DFT results

[PBE] SnGe2N4 in R3m, biaxial ε∥ = +0.8%, (0001) plane: strain energy = 1.859 meV per atom, mean in-plane normal stress in the tension-positive convention = 3.554 GPa
[r2SCAN] Ni3IrGe2Si2 in I4mm, -3% uniaxial strain along [110], other dimensions held: electronic density of states near the Fermi level (within about 0.2 eV) = 0.204 states/eV per atom
[LDA+U] SbFeO3 in R3c, biaxial ε∥ = +0.5%, (0001) plane: max. atomic spin moment ms = 4.220 μB
[GW (G0W0@PBE)] rhombohedral BaTiO3 in R3m, biaxial ε∥ = +3%, (0001) plane: computed direct band gap = 5.047 eV [observed: unstrained BaTiO3 (tetragonal, P4mm): smallest direct gap 3.13 eV (single crystal, 298 K, from k^2 extrapolation, optical absorption edge)]
[PBEsol] ordered Ga0.5Al0.5 in Cm, shear strain of +2.25% between the [001] and [010] directions: mean nearest-neighbor separation = 2.815 Å, minimum first-shell distance around Ga = 2.810 Å, distance from Ga to its farthest first-shell neighbor = 3.014 Å
[PBEsol] AgCrSeTe in R3m, biaxial ε∥ = +1.5%, (0001) plane: ε⊥ (normal to the (0001) plane) = -1.102 %
[r2SCAN] TiTaO4 in Cmmm: net magnetization = 0.13 μB/atom
[PBE+D3(BJ)] Ga2InP2As in Imm2: average electron effective mass = 0.07 m_0
[HSE06@PBE] CdZnSnO4 in Imma, biaxial ε∥ = +1.6%, (010) plane: computed Eg = 1.97 eV
[PBEsol] HfTiN in Cmmm, biaxial ε∥ = -1.5%, (001) plane: electronic density of states near the Fermi level (within about 0.2 eV) = 0.452 states/eV per atom, strain energy = 9.443 meV per atom, mean in-plane normal stress in the tension-positive convention = -7.315 GPa
[PBE] PdNiGaAg in Cm: ΔHf = -0.15 eV/atom
[PBE+D3(BJ)] ordered AlP0.5As0.5 in R3m: average electron effective mass = 0.32 m_0